Q: What does r2SCAN give for SmScHgTl (F-43m)?
A: The abs(ms) on Sm (SOC, no 4f moments) is 0.15 μ_B, the abs(ms) on Sc (SOC, no 4f moments) is 0.40 μ_B and the net non-4f spin moment including spin–orbit interaction is 0.88 μB per formula unit.